Simulation summary

Crystal	Symmetry	System	Method	Result
Ag2 Al5 Ti1	I4/mmm, no. 139	using the TiCo2Al5 cell parameters	BEEF-vdW	density of electronic states g(E) within roughly 0.2 eV on either side of the Fermi level 0.385 states/eV per atom
C4H12F4O2Se2Sn2	P-1, no. 2	-	r2SCAN+D3(BJ)	hole effective mass m_h* harmonically averaged over directions 2.296 m₀
C52H46S4	P-1, no. 2	-	rVV10	lowest optical phonon frequency at Γ (imaginary shown as negative) 34.23 cm⁻¹
α-Mg2V2O7	P21/c, no. 14	-1% [010] uniaxial strain	HSE06	calculated direct gap E_g,dir 4.932 eV; E(ε) − E(0) 0.511 meV per atom; tension-positive uniaxial stress -1.422 GPa